- BaCu₄Se₃ (Cmcm), arsenic at the selenium position (AsSe) (6-fold site), 1 in 12: N12 (remark: doubtful: it includes the strain energy of another functional's geometry) energy of substitution 0.7 eV
- Hf3Ti7Ga3Sb3 (P-62m), As substituting for Sb, 1 in 6: WC (remark: doubtful: it includes the strain energy of another functional's geometry) energy of substitution -1.1 eV
- CdHgTe2 (P3121), Sb substituting for Hg, 1 in 9: HSE06 (remark: doubtful: it includes the strain energy of another functional's geometry) energy of substitution 1.8 eV
- BaAl2S2Se2 (Cccm), O substituting for S, 1 in 8: mBEEF (remark: doubtful: it includes the strain energy of another functional's geometry) energy of substitution -2.1 eV
- Na₂GeSe₃ (P2₁/c), phosphorus at the selenium position (PSe) (site 2 of 3), 1 in 12: PBEsol energy of substitution 2.3 eV
- Rb₂K₄SbBi (P6̄m2), barium at the rubidium position (BaRb) (next to 3 Bi and 6 K), 1 in 6: PET-OMat-S (machine-learned potential) energy of substitution -0.6 eV
- NiAg₇ (Fm3̄m), magnesium at the silver position (MgAg) (next to 12 Ag), 1 in 28: PET-OMAD-S (machine-learned potential) energy of substitution -0.7 eV
- La₈Rh₅Co (I4̄), palladium at the rhodium position (PdRh) (site 1 of 2), 1 in 10: r2SCAN+SOC (remark: doubtful: it includes the strain energy of another functional's geometry) energy of substitution -0.2 eV
- CaMg₂MnSe₄ (Fmmm), arsenic at the selenium position (AsSe) (next to 1 Ca, 4 Mg and 1 Mn), 1 in 16: r²SCAN energy of substitution 2.2 eV
- Zr₃Pt₄ (R3̄), aluminum at the platinum position (AlPt) (site 1 of 3), 1 in 16: WC (remark: doubtful: it includes the strain energy of another functional's geometry) energy of substitution 1.3 eV
- W3MoSe3Te5 (P3m1), Bi substituting for W (next to 6 Se), 1 in 9: PET-OMat-S (machine-learned potential) (remark: doubtful: it includes the strain energy of another functional's geometry) energy of substitution 2.7 eV
- Al₃N₂P (Cm), silicon at the aluminum position (SiAl) (site 5 of 6), 1 in 36: MACE-MPA-0 (machine-learned potential) energy of substitution 0.6 eV
- Pd₅Cu₅B₂ (F4̄3m), gallium at the boron position (GaB), 1 in 4: LDA (remark: doubtful: it includes the strain energy of another functional's geometry) energy of substitution 0.1 eV
- B2 PdAl, lead at the aluminum position (PbAl), 1 in 16: r²SCAN (remark: doubtful) energy of substitution 2.6 eV
- ordered SrRhGe₀.₅Si₀.₅ (P4mm), europium at the strontium position (EuSr) (next to 4 Rh and 4 Si), 1 in 8: SevenNet-0 (machine-learned potential) (remark: doubtful: it relaxed to a cell whose proportions differ from the given one's by over 8%) energy of substitution -0.2 eV
- In₅AlP₂As₄ (P3m1), antimony at the phosphorus position (SbP) (next to 3 Al and 1 In), 1 in 8: OFR2 (remark: doubtful: it includes the strain energy of another functional's geometry) energy of substitution 0.3 eV
- Ca₂SnO₄ (Pbam), strontium at the calcium position (SrCa), 1 in 8: r²SCAN energy of substitution 0.6 eV
- Ta5Te2, Sb substituting for Ta (next to 13 Ta and 1 Te) in a sheet, 1 in 20: PBEsol (remark: doubtful) energy of substitution 0.5 eV
- alpha-ThSi2-type LaGe₂ (I4₁/amd), silicon at the germanium position (SiGe), 1 in 20: r²SCAN energy of substitution 0.1 eV
- Hf₂ZrS₄Se₂ (P1), scandium at the zirconium position (ScZr), 1 in 4: rVV10 energy of substitution 0.1 eV
- HfRhCuZn (F-43m), Nb substituting for Hf, 1 in 8: HSE06 energy of substitution 1.0 eV
- InBiTe₂ (R3m), mercury at the indium position (HgIn), 1 in 7: HSE06 energy of substitution 0.6 eV
- Pt₅Pd₃ (R3̄m), copper at the palladium position (CuPd), 1 in 12: PBEsol energy of substitution -0.3 eV
- LiAlSi₂O₆ (C222), fluorine at the oxygen position (FO) (3-fold site), 1 in 18: HSE06 (remark: doubtful: it includes the strain energy of another functional's geometry) energy of substitution 3.9 eV